r²SCAN + Boltzmann transport with electron-phonon scattering run on delafossite CoPdO2 (R-3m) (remark: this method missed its lab check) finished: phonon-limited resistivity at 295 K (along a) = 3.18 μΩ cm, phonon-limited resistivity at 295 K (along c) = 947 μΩ cm, phonon-limited resistivity at 295 K (from the conductivity's mean over directions) = 4.76 μΩ cm, electron mean free path at 295 K, as ρλ over the phonon-limited resistivity = 48.3 nm
RPBE + Boltzmann transport with electron-phonon scattering run on Au2ScAl (Fm-3m) (remark: the same calculation in r2SCAN missed its lab check; the phonons aren't converged) finished: phonon-limited resistivity at 295 K = 33.4 μΩ cm, electron mean free path at 295 K, as ρλ over the phonon-limited resistivity = 3.16 nm
PBEsol + Boltzmann transport with electron-phonon scattering run on NiAs-type scandium monotelluride (remark: the same calculation in r2SCAN missed its lab check; without dispersion, so weakly bound layers or chains may lie too far apart) finished: phonon-limited resistivity at 295 K (along a) = 54.2 μΩ cm, phonon-limited resistivity at 295 K (along c) = 34.5 μΩ cm, phonon-limited resistivity at 295 K (from the conductivity's mean over directions) = 45.5 μΩ cm, electron mean free path at 295 K, as ρλ over the phonon-limited resistivity = 3.86 nm
PBEsol + Boltzmann transport run on Ni5Ga3 (Cmmm, no. 65), with the a axis shorter than b (remark: the same calculation in r2SCAN missed its lab check) finished: phonon-limited resistivity at 295 K (along a) = 11.6 μΩ cm, phonon-limited resistivity at 295 K (along b) = 16.0 μΩ cm, phonon-limited resistivity at 295 K (along c) = 12.9 μΩ cm, phonon-limited resistivity at 295 K (averaged over directions) = 13.3 μΩ cm
PBEsol + Boltzmann transport with electron-phonon scattering run on rock-salt zirconium mononitride (Fm-3m, no. 225) (remark: the same calculation in r2SCAN missed its lab check) finished: phonon-limited resistivity at 295 K = 10.9 μΩ cm, electron mean free path at 295 K, as ρλ over the phonon-limited resistivity = 6.06 nm
RPBE + Boltzmann transport with electron-phonon scattering run on gold (Au) (Fm-3m, no. 225) finished: phonon-limited resistivity at 295 K = 3.29 μΩ cm, electron mean free path at 295 K, as ρλ over the phonon-limited resistivity = 26.8 nm
RPBE + Boltzmann transport with electron-phonon scattering run on AlB2-type NbB2 (P6/mmm) (remark: the same calculation in r2SCAN missed its lab check) finished: phonon-limited resistivity at 295 K (along a) = 9.91 μΩ cm, phonon-limited resistivity at 295 K (along c) = 9.85 μΩ cm, phonon-limited resistivity at 295 K (from the conductivity's mean over directions) = 9.89 μΩ cm, electron mean free path at 295 K, as ρλ over the phonon-limited resistivity = 6.19 nm
r²SCAN + Boltzmann transport with electron-phonon scattering run on epsilon-cobalt monosilicide (remark: this method missed its lab check) finished: phonon-limited resistivity at 295 K = 72.3 μΩ cm, electron mean free path at 295 K, as ρλ over the phonon-limited resistivity = 15.7 nm
PBEsol + Boltzmann transport run on L12 NbZn3 (Pm-3m, no. 221) (remark: the same calculation in r2SCAN missed its lab check) finished: phonon-limited resistivity at 295 K = 10.6 μΩ cm, phonon-limited resistivity at 373 K = 13.7 μΩ cm, phonon-limited resistivity at 673 K = 25.4 μΩ cm
r²SCAN + Boltzmann transport with electron-phonon scattering run on L12 TiIr3 (Pm-3m) (remark: this method missed its lab check) finished: phonon-limited resistivity at 295 K = 12.7 μΩ cm, electron mean free path at 295 K, as ρλ over the phonon-limited resistivity = 6.34 nm
r²SCAN + Boltzmann transport run on Cr3Si-type trimolybdenum silicide (remark: this method missed its lab check) finished: phonon-limited resistivity at 295 K = 13.0 μΩ cm, phonon-limited resistivity at 373 K = 17.0 μΩ cm, phonon-limited resistivity at 673 K = 32.0 μΩ cm
r²SCAN + Boltzmann transport with electron-phonon scattering run on LiRuGa2 (Fm-3m) (remark: this method missed its lab check) finished: phonon-limited resistivity at 295 K = 23.2 μΩ cm, electron mean free path at 295 K, as ρλ over the phonon-limited resistivity = 3.78 nm
RPBE + Boltzmann transport with electron-phonon scattering run on Cu3Au-type Pt3Zn (remark: the same calculation in r2SCAN missed its lab check) finished: phonon-limited resistivity at 295 K = 16.9 μΩ cm, electron mean free path at 295 K, as ρλ over the phonon-limited resistivity = 4.02 nm
PBEsol + Boltzmann transport with electron-phonon scattering run on β-ZrSi (Cmcm), axes c < a < b (remark: the same calculation in r2SCAN missed its lab check) finished: phonon-limited resistivity at 295 K (along a) = 12.9 μΩ cm, phonon-limited resistivity at 295 K (along b) = 12.6 μΩ cm, phonon-limited resistivity at 295 K (along c) = 10.1 μΩ cm, phonon-limited resistivity at 295 K (from the conductivity's mean over directions) = 11.7 μΩ cm, electron mean free path at 295 K, as ρλ over the phonon-limited resistivity = 19.3 nm
r²SCAN + SOC + Boltzmann transport run on LiIr (P-6m2, no. 187) (remark: the same calculation in r2SCAN missed its lab check) finished: phonon-limited resistivity at 295 K (along a) = 10.8 μΩ cm, phonon-limited resistivity at 295 K (along c) = 1140 μΩ cm, phonon-limited resistivity at 295 K (averaged over directions) = 16.1 μΩ cm
RPBE + Boltzmann transport with electron-phonon scattering run on MoSi2-type Ti2Zn (I4/mmm) (remark: the same calculation in r2SCAN missed its lab check) finished: phonon-limited resistivity at 295 K (along a) = 51.1 μΩ cm, phonon-limited resistivity at 295 K (along c) = 58.7 μΩ cm, phonon-limited resistivity at 295 K (from the conductivity's mean over directions) = 53.4 μΩ cm, electron mean free path at 295 K, as ρλ over the phonon-limited resistivity = 1.99 nm